Within r2SCAN, the (010) surface of PtSeTe (space group Cm) (5.9 Å film) (remark: doubtful: it includes the strain energy of another functional's geometry) is found to have an E_surf of 0.80 J m-2.
CaF2-type NiSi2(111) surface (6.2 Å thick film) was studied in LDA, where its E_surf equals 1.32 J m-2.